| Formula | Space group | Case | Theory | Remark | Surface energy σ [J/m2] |
|---|---|---|---|---|---|
| Ag2CdGeTe4 | #82 | (2 1 3)-oriented surface | DFT (r2SCAN) | may be polar | 0.3 |
| AgZnInTe3 | I-42d | (105) surface | r2SCAN+rVV10 | perhaps lowered by a distortion | 0.4 |
| DyIr2Si2 | #129 | (1 0 4)-oriented surface | DFT (r2SCAN) | - | 1.9 |
| Ba2MnCd2As2O2 | #139 | (1 0 3)-oriented surface | DFT (r2SCAN) | - | 0.7 |
| Nb6AlSb | #200 | (2 2 1)-oriented surface | DFT (r2SCAN) | - | 2.0 |
| P4S3 | #62 | (1 1 1)-oriented surface | r2SCAN+rVV10 | - | 0.1 |
| Y4NCl5 | #12 | (0 0 1)-oriented surface | r2SCAN+rVV10 | - | 0.4 |
| KZnAs | #194 | (11-24)-oriented surface | r2SCAN+rVV10 | - | 0.6 |
| Ca7Sb3O2 | #139 | (0 0 1)-oriented surface | r2SCAN+rVV10 | - | 0.6 |
| Y7Ru2Te2 | #44 | (0 1 0)-oriented surface | DFT (r2SCAN) | - | 0.8 |
| SrCa2Zn4 | #71 | (1 0 5)-oriented surface | DFT (r2SCAN) | perhaps lowered by a distortion | 0.6 |
| Sc3Cu4Ge4 | #71 | (0 1 5)-oriented surface | DFT (r2SCAN) | - | 1.5 |